Simulation summary

* α-cristobalite SiO2(101) with 4.9 Cl per nm², reaction Cl* + Hf(MeCp)2Me(OMe) → OMe* + Hf(MeCp)2MeCl (Hf(MeCp)2Me(OMe) = methoxo(methyl)bis(methylcyclopentadienyl)hafnium), 1.63 nm² cell, gas at 10 Pa: transition-state theory on optB88-vdW//r2SCAN+rVV10 (remark: r2SCAN+rVV10 missed its lab check on sticking probabilities; a higher saddle may lie on the way; an unconfirmed saddle; from a constrained structure, not a true saddle) Arrhenius Ea of the reaction from the adsorbed state at 250 °C 0.91 eV, base-10 logarithm of the unimolecular rate constant from the adsorbed state in s⁻¹ at 250 °C 1.4, log10 of the backward rate constant (s⁻¹) at 250 °C -1.8, log10 of the reaction probability per impingement at T = 250 °C -9.5
* bare TiN(100) slab, MoO2Cl2 adsorbed on a full inhibitor layer of 1,2-ethanedithiol (bound by ethanedithiol → C2H5S2* + ½ H2; 3.4 per nm²), 1.78 nm² cell: transition-state theory on rev-vdW-DF2//r2SCAN+rVV10 (remark: not checked against measurements; the inhibitors move aside, over an unknown barrier; the reference layer relaxed to a lower form; with estimated vibrations) Arrhenius E_des for intact molecular desorption at 400 °C 1.63 eV, log10(k_des/s⁻¹) for molecular desorption at 250 °C 3.4, log10(k_des/s⁻¹) for molecular desorption at 400 °C 6.9, log10(k_des/s⁻¹) for molecular desorption at 550 °C 9.1
* bare W(110) slab, bis(tert-butylimido)bis(dimethylamido)molybdenum adsorbed on a full inhibitor layer of aniline (bound by aniline → C6H6N* + ½ H2; 2.7 per nm²), less one molecule per cell,, 1.48 nm² cell: r2SCAN+rVV10 shortest distance from the molecule's H to the surface's W 2.38 Å, vertical distance of the precursor's Mo above the undisturbed layer's highest heavy atom 3.4 Å, q_Bader of the adsorbed molecule -0.04 e
* amorphous HfO2 with 6.7×10¹⁴ OH/cm², reaction HfCl4 → HfCl3* + Cl* at a full inhibitor layer of pinacolborane (bound by HBpin + H* → BC6H12O2* + H2; 3.3 per nm²), 1.19 nm² cell, gas at 10 Pa: transition-state theory on HSE06-D3(BJ)//r2SCAN+rVV10 (remark: not checked against measurements; from a constrained structure, not a true saddle; one patch of a glass that a learned potential made; the top may be a constrained point on the way into the layer; with estimated vibrations) base-10 logarithm of the unimolecular rate constant from the adsorbed state in s⁻¹ at 250 °C -20.5